First-principles data

GaAs (gallium monoarsenide) (space group F-43m, #216), under (111)[11-2] shear, all other stress components relaxed
functional: r2SCAN meta-GGA
remark: this method missed its lab check
ideal shear strength (ISS) taken as the first peak in true stress: 6.37 GPa
theoretical strength as a fraction of the shear modulus (τth/μ): 0.164

Si (elemental silicon) (space group Fd-3m, #227), under (111)[11-2] shear, all other stress components relaxed
functional: r2SCAN meta-GGA
remark: this method missed its lab check
ideal shear strength (ISS) taken as the first peak in true stress: 9.25 GPa
theoretical strength as a fraction of the shear modulus (τth/μ): 0.153

AlN (aluminium nitride) (space group P6_3mc, #186), ordered alloy with yttrium at a site fraction x = 1/6 on the aluminum sublattice, B4 parent lattice, cell formula Al5YN6, cell symmetry P31m, total charge 0, shear plane (10-10), shear direction [-12-10], all other stresses zero
functional: RPBE
remark: not checked against measurements; earlier instabilities weren't tested
ideal shear strength (ISS) taken as the first peak in true stress: 14.1 GPa
shear strain (engineering) at peak stress: 28 %
change in ideal shear strength relative to the pure host: -21.7 %

Al (aluminium) (space group Fm-3m, #225), under (001)[110] shear, all other stress components relaxed
functional: r2SCAN meta-GGA
remark: this method missed its lab check; in r2SCAN an instability sets in before the peak
ideal shear strength (ISS) taken as the first peak in true stress: 6.91 GPa
theoretical strength as a fraction of the shear modulus (τth/μ): 0.143